DFT results

Calculations on BiSb5Se2Te7 (Cm) with SevenNet-l3i5+D3(BJ) (machine-learned potential) (remark: without LO-TO splitting) yield a highest Γ-point phonon frequency of 174 cm-1. With PET-MAD-S 1.6 (machine-learned potential), we obtain for Au1 Cu1 Sn2 (#44) (remark: without LO-TO splitting) a highest Γ-point phonon frequency of 221 cm-1. Calculations on Co6Cu (R-3m) with EAM (force field) (remark: without LO-TO splitting) yield a highest Γ-point phonon frequency of 307 cm-1. With SevenNet-0 (machine-learned potential), we obtain for Co2 Mo1 Si2 Ti1 (#31) (remark: without LO-TO splitting) a highest Γ-point phonon frequency of 382 cm-1. Calculations on As2 Ga1 In2 P1 (#44) with MACE-MPA-0 (machine-learned potential) (remark: without LO-TO splitting) yield a highest Γ-point phonon frequency of 309 cm-1. With PET-OMat-S (machine-learned potential), we obtain for ZrTiSi2 (Pmc21) (remark: without LO-TO splitting) a highest Γ-point phonon frequency of 416 cm-1. With PET-MAD-S 1.6 (machine-learned potential), we obtain for PbCdSSe (R3m) (remark: without LO-TO splitting) a highest Γ-point phonon frequency of 292 cm-1. Calculations on Hg1 Pd2 Pt1 (#12) with DFT-PBE (remark: without LO-TO splitting) yield a highest Γ-point phonon frequency of 189 cm-1. With MACE-MPA-0 (machine-learned potential), we obtain for MoGeSi (I4mm) (remark: without LO-TO splitting) a highest Γ-point phonon frequency of 317 cm-1. With PET-MAD-S 1.6 (machine-learned potential), we obtain for Mo1 N2 W1 (#156) (remark: without LO-TO splitting) a highest Γ-point phonon frequency of 728 cm-1. With PET-OMat-S (machine-learned potential), we obtain for Ge1 Ni2 Si1 (#26) (remark: without LO-TO splitting) a highest Γ-point phonon frequency of 362 cm-1. With SevenNet-0 (machine-learned potential), we obtain for Al2 N1 P1 (#156) (remark: without LO-TO splitting) a highest Γ-point phonon frequency of 601 cm-1. Calculations on CuNi3Sn2 (Immm) with MACE-MPA-0 (machine-learned potential) (remark: without LO-TO splitting) yield a highest Γ-point phonon frequency of 211 cm-1. With SevenNet-l3i5 (machine-learned potential), we obtain for Co1 Ir1 Ru2 (#139) (remark: without LO-TO splitting) a highest Γ-point phonon frequency of 198 cm-1. With BLYP+D3(BJ), we obtain for As2 Be1 Sn1 (#160) (remark: doubtful; without LO-TO splitting) a highest Γ-point phonon frequency of 761 cm-1. With MACE-MPA-0+D3(BJ) (machine-learned potential), we obtain for In4 S1 Se1 Te2 (#6) (remark: without LO-TO splitting) a highest Γ-point phonon frequency of 255 cm-1. Calculations on PtPdGeSi (Pmc21) with MACE-MPA-0 (machine-learned potential) (remark: without LO-TO splitting) yield a highest Γ-point phonon frequency of 331 cm-1. With SevenNet-l3i5 (machine-learned potential), we obtain for AuInSn (R-3m) (remark: without LO-TO splitting) a highest Γ-point phonon frequency of 100 cm-1. Calculations on In2Ga2AlP5 (R3m) with DFT-PBE (remark: without LO-TO splitting) yield a highest Γ-point phonon frequency of 434 cm-1. With MEAM (force field), we obtain for MgAl7 (R-3m) (remark: without LO-TO splitting) a highest Γ-point phonon frequency of 322 cm-1. With MACE-MPA-0 (machine-learned potential), we obtain for TiRhCoAl (P4mm) (remark: without LO-TO splitting) a highest Γ-point phonon frequency of 352 cm-1. Calculations on Cl1 Cs1 I1 Tl1 (#99) with PET-OMat-S (machine-learned potential) (remark: without LO-TO splitting) yield a highest Γ-point phonon frequency of 115 cm-1. With PET-OMat-S (machine-learned potential), we obtain for Li1 Na1 S2 (#12) (remark: without LO-TO splitting) a highest Γ-point phonon frequency of 462 cm-1. With PET-OMat-S (machine-learned potential), we obtain for Pd1 Zn1 Zr2 (#123) (remark: without LO-TO splitting) a highest Γ-point phonon frequency of 186 cm-1. With SevenNet-l3i5 (machine-learned potential), we obtain for IrCo2Ag (Pmmm) (remark: without LO-TO splitting) a highest Γ-point phonon frequency of 214 cm-1. Calculations on Ga1 In1 Se2 (#160) with PBE+D3(BJ) (remark: without LO-TO splitting) yield a highest Γ-point phonon frequency of 263 cm-1. With SevenNet-0 (machine-learned potential), we obtain for Co2 Ni1 (#164) (remark: without LO-TO splitting) a highest Γ-point phonon frequency of 270 cm-1. Calculations on C2 Si1 Ta1 (#186) with DFT-PBEsol (remark: without LO-TO splitting) yield a highest Γ-point phonon frequency of 712 cm-1. Calculations on Hf1 N3 Zr2 (#139) with DFT-PBE (remark: without LO-TO splitting) yield a highest Γ-point phonon frequency of 498 cm-1. With PET-OMat-S (machine-learned potential), we obtain for LiFeN (P63mc) (remark: without LO-TO splitting) a highest Γ-point phonon frequency of 649 cm-1. Calculations on Zn5S3SeTe (Imm2) with Stillinger-Weber (force field) (remark: without LO-TO splitting) yield a highest Γ-point phonon frequency of 446 cm-1. With DFT-PBEsol, we obtain for As2 Ga2 In3 P3 (#160) (remark: without LO-TO splitting) a highest Γ-point phonon frequency of 358 cm-1.